At the r2SCAN meta-GGA level, Tm2CdS4 (Fd-3m) shows a high-frequency edge of the phonon DOS of 346 cm⁻¹, a centroid of the phonon DOS of 182 cm⁻¹, a Debye temperature from the mean phonon frequency of 348 K, a widest phononic band gap of 24 cm⁻¹, a zero-point vibrational energy of 33.8 meV/atom and a constant-volume specific heat capacity at 298 K of 0.279 J/(g K).
According to r²SCAN+U, FeLa₂CaO₆ (P-1) has a high-frequency edge of the phonon DOS of 680 cm⁻¹, a centroid of the phonon DOS of 318 cm⁻¹, a Debye temperature from the mean phonon frequency of 609 K, a widest phononic band gap of 11 cm⁻¹, a zero-point vibrational energy of 59.1 meV/atom and a constant-volume specific heat capacity at 298 K of 0.426 J/(g K).
According to r2SCAN meta-GGA, AuCu3-type Pd₃La has a high-frequency edge of the phonon DOS of 159 cm⁻¹, a centroid of the phonon DOS of 108 cm⁻¹, a Debye temperature from the mean phonon frequency of 206 K, a widest phononic band gap of 0 cm⁻¹, a zero-point vibrational energy of 20.0 meV/atom and a constant-volume specific heat capacity at 298 K of 0.213 J/(g K).
At the r2SCAN meta-GGA level, IrSbTe (P2₁3) shows a high-frequency edge of the phonon DOS of 219 cm⁻¹, a maximum longitudinal phonon frequency at the Gamma point of 219 cm⁻¹, a centroid of the phonon DOS of 153 cm⁻¹, a Debye temperature from the mean phonon frequency of 294 K, a widest phononic band gap of 0 cm⁻¹ and a zero-point vibrational energy of 28.5 meV/atom.
At the r2SCAN meta-GGA level, NaCdPO4 (Pnma) shows a high-frequency edge of the phonon DOS of 1131 cm⁻¹, a maximum longitudinal phonon frequency at the Gamma point of 1131 cm⁻¹, a centroid of the phonon DOS of 418 cm⁻¹, a Debye temperature from the mean phonon frequency of 802 K, a widest phononic band gap of 305 cm⁻¹ and a zero-point vibrational energy of 77.8 meV/atom.
At the r²SCAN+rVV10 level, MgCaTe₂ (R-3m) shows a high-frequency edge of the phonon DOS of 258 cm⁻¹, a maximum longitudinal phonon frequency at the Gamma point of 258 cm⁻¹, a centroid of the phonon DOS of 129 cm⁻¹, a Debye temperature from the mean phonon frequency of 247 K, a widest phononic band gap of 19 cm⁻¹ and a zero-point vibrational energy of 23.9 meV/atom.
According to r2SCAN meta-GGA, Ca3Al2(SeO3)6 (R-3c) has a high-frequency edge of the phonon DOS of 881 cm⁻¹, a maximum longitudinal phonon frequency at the Gamma point of 881 cm⁻¹, a centroid of the phonon DOS of 383 cm⁻¹, a Debye temperature from the mean phonon frequency of 736 K, a widest phononic band gap of 56 cm⁻¹ and a zero-point vibrational energy of 71.3 meV/atom.
At the r2SCAN meta-GGA level, PrNaO₂ (I4₁/amd) shows a high-frequency edge of the phonon DOS of 573 cm⁻¹, a maximum longitudinal phonon frequency at the Gamma point of 568 cm⁻¹, a centroid of the phonon DOS of 252 cm⁻¹, a Debye temperature from the mean phonon frequency of 483 K, a widest phononic band gap of 0 cm⁻¹ and a zero-point vibrational energy of 46.8 meV/atom.
According to r2SCAN meta-GGA, SnMg₂SiN₄ (I-42m) has a high-frequency edge of the phonon DOS of 864 cm⁻¹, a maximum longitudinal phonon frequency at the Gamma point of 864 cm⁻¹, a centroid of the phonon DOS of 462 cm⁻¹, a Debye temperature from the mean phonon frequency of 886 K, a widest phononic band gap of 58 cm⁻¹ and a zero-point vibrational energy of 85.8 meV/atom.
At the r2SCAN meta-GGA level, CaP4O11 (P21/c) shows a high-frequency edge of the phonon DOS of 1399 cm⁻¹, a centroid of the phonon DOS of 536 cm⁻¹, a Debye temperature from the mean phonon frequency of 1029 K, a widest phononic band gap of 120 cm⁻¹, a zero-point vibrational energy of 99.8 meV/atom and a constant-volume specific heat capacity at 298 K of 0.729 J/(g K).
According to r2SCAN meta-GGA, AgSr₂F₈ (Immm) has a high-frequency edge of the phonon DOS of 609 cm⁻¹, a maximum longitudinal phonon frequency at the Gamma point of 601 cm⁻¹, a centroid of the phonon DOS of 234 cm⁻¹, a Debye temperature from the mean phonon frequency of 450 K, a widest phononic band gap of 75 cm⁻¹ and a zero-point vibrational energy of 43.6 meV/atom.
According to r²SCAN+rVV10, SnHgCu₂TeSe₃ (Cm) (remark: may be too low, without LO-TO splitting) has a high-frequency edge of the phonon DOS of 230 cm⁻¹.
According to r2SCAN meta-GGA, Pd₂BaO₃ (I4₁/amd) has a high-frequency edge of the phonon DOS of 680 cm⁻¹, a maximum longitudinal phonon frequency at the Gamma point of 680 cm⁻¹, a centroid of the phonon DOS of 297 cm⁻¹, a Debye temperature from the mean phonon frequency of 570 K, a widest phononic band gap of 141 cm⁻¹ and a zero-point vibrational energy of 55.2 meV/atom.
At the r²SCAN+rVV10 level, PdBr2 (C2/c) shows a high-frequency edge of the phonon DOS of 264 cm⁻¹, a centroid of the phonon DOS of 134 cm⁻¹, a Debye temperature from the mean phonon frequency of 257 K, a widest phononic band gap of 23 cm⁻¹, a zero-point vibrational energy of 24.9 meV/atom and a constant-volume specific heat capacity at 298 K of 0.269 J/(g K).
At the r2SCAN meta-GGA level, TbTaO4 (P2/c) shows a high-frequency edge of the phonon DOS of 832 cm⁻¹, a maximum longitudinal phonon frequency at the Gamma point of 832 cm⁻¹, a centroid of the phonon DOS of 361 cm⁻¹, a Debye temperature from the mean phonon frequency of 693 K, a widest phononic band gap of 0 cm⁻¹ and a zero-point vibrational energy of 67.2 meV/atom.
According to r2SCAN meta-GGA, V₅Se₄ (C2/m) (remark: may be too low, without LO-TO splitting) has a high-frequency edge of the phonon DOS of 320 cm⁻¹.
At the r²SCAN+rVV10 level, CdSbS₂Br (C2/m) shows a high-frequency edge of the phonon DOS of 332 cm⁻¹ and a maximum longitudinal phonon frequency at the Gamma point of 332 cm⁻¹.
At the r2SCAN meta-GGA level, CuLa₃O₂S₃ (Pnma) shows a high-frequency edge of the phonon DOS of 498 cm⁻¹, a maximum longitudinal phonon frequency at the Gamma point of 498 cm⁻¹, a centroid of the phonon DOS of 209 cm⁻¹, a Debye temperature from the mean phonon frequency of 401 K, a widest phononic band gap of 0 cm⁻¹ and a zero-point vibrational energy of 38.8 meV/atom.
According to r2SCAN meta-GGA, Ba₂BO₃Br (P-3m1) has a high-frequency edge of the phonon DOS of 1280 cm⁻¹, a maximum longitudinal phonon frequency at the Gamma point of 1278 cm⁻¹, a centroid of the phonon DOS of 351 cm⁻¹, a Debye temperature from the mean phonon frequency of 674 K, a widest phononic band gap of 274 cm⁻¹ and a zero-point vibrational energy of 65.3 meV/atom.
At the r2SCAN meta-GGA level, PdCa₂O₄ (Pbam) shows a high-frequency edge of the phonon DOS of 625 cm⁻¹, a maximum longitudinal phonon frequency at the Gamma point of 625 cm⁻¹, a centroid of the phonon DOS of 348 cm⁻¹, a Debye temperature from the mean phonon frequency of 667 K, a widest phononic band gap of 0 cm⁻¹ and a zero-point vibrational energy of 64.6 meV/atom.
At the r²SCAN+U level, MnTiO4 (P21/c) shows a high-frequency edge of the phonon DOS of 804 cm⁻¹, a centroid of the phonon DOS of 411 cm⁻¹, a Debye temperature from the mean phonon frequency of 788 K, a widest phononic band gap of 21 cm⁻¹, a zero-point vibrational energy of 76.4 meV/atom and a constant-volume specific heat capacity at 298 K of 0.644 J/(g K).
At the r2SCAN meta-GGA level, Pt₂CaSr₇O₁₂ (R32) shows a high-frequency edge of the phonon DOS of 598 cm⁻¹, a maximum longitudinal phonon frequency at the Gamma point of 598 cm⁻¹, a centroid of the phonon DOS of 286 cm⁻¹, a Debye temperature from the mean phonon frequency of 549 K, a widest phononic band gap of 17 cm⁻¹ and a zero-point vibrational energy of 53.3 meV/atom.
At the r²SCAN+U+rVV10 level, MoCs₂Cl₆ (Fm-3m) shows a high-frequency edge of the phonon DOS of 348 cm⁻¹, a maximum longitudinal phonon frequency at the Gamma point of 345 cm⁻¹, a centroid of the phonon DOS of 144 cm⁻¹, a Debye temperature from the mean phonon frequency of 276 K, a widest phononic band gap of 40 cm⁻¹ and a zero-point vibrational energy of 26.7 meV/atom.
At the r2SCAN meta-GGA level, Cs2GeF6 (Fm-3m) shows a high-frequency edge of the phonon DOS of 618 cm⁻¹, a maximum longitudinal phonon frequency at the Gamma point of 618 cm⁻¹, a centroid of the phonon DOS of 251 cm⁻¹, a Debye temperature from the mean phonon frequency of 482 K, a widest phononic band gap of 103 cm⁻¹ and a zero-point vibrational energy of 46.7 meV/atom.